At the RPBE level, defect-free fcc Cu (uniaxial tensile strain perpendicular to (335) at 0 K, no Poisson contraction or shear, minimal cell precluding slip, positive in tension) shows a tensile stress at 18% strain of 17.4 GPa, a tensile stress at 21% strain of 17.8 GPa, a tensile stress at 22.5% strain of 17.8 GPa, a tensile stress at 23.25% strain of 17.8 GPa, a tensile stress at 24% strain of 17.8 GPa and a tensile stress at 27% strain of 17.5 GPa.